Simulation summary

| formula | space group | case | method | remark | result |
|---|---|---|---|---|---|
| gaseous Ru(CO)4(SMe2)⁺ | - | doublet, cation of: tetracarbonyl(dimethyl sulfide)ruthenium | ωB97X-D3(BJ) | - | Hirshfeld partial charge on ruthenium 0.26 e; min. signed Hirshfeld charge on one CO ligand 0.09 e; most positive carbonyl ligand charge (Hirshfeld) 0.11 e; Hirshfeld charge on the dimethyl sulfide ligand 0.39 e; Hirshfeld spin population on the Ru atom 0.65; lowest CO ligand spin population (Hirshfeld) 0.07 |
| free pair of neutral potassium and iodine atoms | - | lowest electronic state obtained, classical binary collision, repulsive part of the potential only, iodine on potassium at rest, incident energy in the lab frame | scalar-relativistic r2SCAN | not checked against measurements | S_n(E = 425 eV) 781 eV Å²; S_n(E = 1274 eV) 1360 eV Å²; S_n(E = 4246 eV) 2230 eV Å²; S_n(E = 12737 eV) 3270 eV Å² |
| wurtzite-type AlN with magnesium substituted on 12.5% and titanium on 12.5% of the cation sites | - | cell relaxed to zero stress, single Al₃₆Mg₆Ti₆N₄₈ SQS, all units switched together via the layered hexagonal phase | PBEsol | not checked against measurements | energy barrier to polarisation reversal, ΔE_b 85.0 meV per formula unit; reaction energy of polarization switching, E_final − E_initial, without dopant rearrangement -3.3 meV per formula unit; ferroelectric polarization P_s along c, half of the total reversal 2P_s 124.9 μC cm⁻² |
| slab model of the orthorhombic Pca21 ZrO₂ (101) surface (free-standing, 8 cation layers) | - | polar along c, 1 O removed from each face per 37 Å² cell and 2 Cl added per O removed, polarity labels refer to the as-cut slab | LDA on r2SCAN+rVV10 geometries | not checked against measurements | parent-crystal ΔE vs. bulk monoclinic (P21/c) 40.1 meV per cation |
| tBuOH adsorbed on Ir(111), with a quarter layer of O in fcc hollows (2×2) | - | coverage 0.98 per nm², intact | vdW-DF2 | not checked against measurements | binding energy to the surface (negative if bound) -0.76 eV |
| single Ge-for-Mo substitution 4.6 Å deep in the Mo/Si-terminated (110) slab of tetragonal MoSi₂ | - | - | rev-vdW-DF2 | - | Δz of Ge from the topmost clean-surface atoms (positive outward) -4.06 angstrom; displacement Δr of Ge from its nominal lattice site 0.50 angstrom; nearest-neighbor Ge–Si distance 2.55 angstrom; nearest-neighbor Ge–Mo distance 2.86 angstrom; Bader net atomic charge Q(Ge) -0.10 e; largest host-lattice atomic displacement u_max 0.35 angstrom |
| reaction Mo((CH3)3CNH)(NH2)* → Mo((CH3)3CNH2)(NH)* on Mo/N-terminated β-Mo2N(001) | - | - | harmonic transition-state theory on optB88-vdW//rev-vdW-DF2 | the same calculation in rev-vdW-DF2 missed its lab check on barriers; the program warned about an electronic state | log10(k_f/s⁻¹) at 200 °C -8.1; log10(k_f/s⁻¹) at 300 °C -4.2; log10(k_f/s⁻¹) at 400 °C -1.5 |
| silicon | - | complex formed by a lattice vacancy and H in an interstitial position, charge -1, spin 1, about C3v symmetry, nucleus: Si with 3 Si at 2.34 to 2.37 Å, with the most spin, mean of 3 alike | HSE06 | the ground state is unsure; the isotropic part lacks core polarization | ²⁹Si a_iso -227 MHz; ²⁹Si dipolar hyperfine coupling T (A∥ = a_iso + 2T) -18.7 MHz |
| monoclinic IGZO | P2/m, No. 10 | Fe atom occupying a Ga lattice site, ordered-cation model, ground-state structure for each q | r²SCAN | the supercell may bias an open shell's anisotropy; not checked against measurements | ∂E^f/∂ε_biax, (001) plane, tensile ε > 0, q = +1, E_F = VBM 3 meV/%; strain derivative of the defect formation energy under uniaxial tension along [100], charge state +1, Fermi level at the VBM -12 meV/% |
| the gas-phase dissociative electron attachment e⁻ + TaF5(C2H4) → TaF4(C2H4) + F⁻ | - | - | PBE0-D3(BJ)//ωB97X-D3(BJ) | not checked against measurements | thermodynamic threshold energy at 0 K 2.20 eV |
| the reaction CH3NC(CH3)NCH2O* + O* → CH3NC(CH3)NCHO* + OH* on Cu(111) | - | - | RPBE//rev-vdW-DF2 | not checked against measurements | reaction energy with each species adsorbed separately -1.06 eV |
| bare Ru(0001) | - | C atom (in C12H10Mo; bonded to H and 2 C, and to Ru of the surface) of reacted Mo(C6H6)2 (split into C12H10Mo (on Ru) and 2 × H (on Ru)), coverage 0.99 per nm² | RPBE ΔSCF on r2SCAN+rVV10 geometries | not checked against measurements; other products may be lower | core-level C 1s binding-energy shift (relative to C bonded to H, 2 C and Mo in gaseous Mo(C6H6)2, after adding the adsorbate-free surface's work function) -0.68 eV |
| Σ33 symmetric tilt boundary with boundary plane (225) and tilt axis [11̄0] in CsCl-structured NiAl | - | - | PBEsol | not checked against measurements; a lower structure may exist; may depend on the cell's size | grain boundary energy 0.956 J/m² |
| 3C-silicon carbide | F4̄3m, No. 216 | Zn atom occupying a C lattice site, defect charge +1, spin moment 3 μ_B, concentration 1·10²⁰ cm⁻³, neglecting scattering by free electrons and holes | PBEsol (partly with r2SCAN force constants) + T-matrix and Boltzmann transport | the same calculation in r2SCAN missed its lab check on dopants that give free carriers; the defect's scattering is probably a little low; leaves out scattering by the defect's spin or reorientation; from a small supercell, whose images affect the defect strongly | average rate of phonon scattering by defects at 2 THz 0.87 ns⁻¹; average rate of phonon scattering by defects at 3 THz 18 ns⁻¹; average rate of phonon scattering by defects at 4 THz 490 ns⁻¹; average rate of phonon scattering by defects at 6 THz 56 ns⁻¹; average rate of phonon scattering by defects at 8 THz 130 ns⁻¹; average rate of phonon scattering by defects at 12 THz 140 ns⁻¹ |
| the gas-phase oxidative addition Ir(Me-amd)(CO)2 + H2 → IrH2(Me-amd)(CO)2 | - | Me-amd: N,N'-dimethylacetamidinate | r2SCAN-D4//ωB97X-D3(BJ) | the same calculation in ωB97M-V missed its lab check on activation energies | enthalpy of activation at 298 K (singlet pathway, from separated reactants) 72.2 kJ mol⁻¹ |
| AlN(101̄0) with 1 ML NH₂ atop surface Al and 1 ML H atop surface N (one per site) | - | band of the rock of CH3 bonded to C (mixed with the C-C stretch of CH3 bonded to C; N-C stretch of CH2 bonded to C and N; the 2nd highest in wavenumber of 3 such; 3 modes per cell) at the reacting site after the step N-H* + Hf(NEtMe)4 → N-Hf(NEtMe)3* + HNEtMe, computational cell 0.9 nm² in area | PBEsol | not checked against measurements; the product may have lower forms; rough, from few k-points | IR intensity per cell summed over both in-plane directions 190 km/mol |